O interstitial near the amorphous SiO$_{2}$/amorphous InGaZnO$_{4}$ interface, depth of 1.8 Å in amorphous SiO$_{2}$ from interface 1, 2 Si neighbor(s) in charge state +2, 2 Si neighbor(s) in charge state -2 / HSE06 hybrid DFT (remark: one site in one model; shallow levels aren't counted; includes a wider rearrangement of the stack; the defect moves or rebonds away from this site; its depth differs with its charge) / equilibrium trap charge state with E$_{F}$ at E$_{v}$ of a-InGaZnO$_{4}$: 2 e / q(E$_{F}$ = E$_{CBM}$), a-InGaZnO$_{4}$: -2 e
O vacancy with added N near the amorphous Al$_{2}$O$_{3}$/amorphous InGaZnO$_{4}$ interface, 6.6 Å into the a-InGaZnO$_{4}$ from interface 2 / HSE06 hybrid DFT (remark: one site in one model; shallow levels aren't counted; the defect moves or rebonds away from this site; includes a wider rearrangement of the stack; a more oxidized form may be more stable) / equilibrium trap charge state with E$_{F}$ at E$_{v}$ of a-InGaZnO$_{4}$: 5 e / q(E$_{F}$ = E$_{CBM}$), a-InGaZnO$_{4}$: -1 e
Cu on Ga's site with added H near the interface of amorphous HfO2 on amorphous InGaZnO4, 3.1 Å into the amorphous InGaZnO4 from interface 1 / HISS (remark: one site in one model; shallow levels aren't counted) / equilibrium trap charge state with E$_{F}$ at E$_{v}$ of a-InGaZnO$_{4}$: 1 e / q(E$_{F}$ = E$_{CBM}$), a-InGaZnO$_{4}$: 0.00 e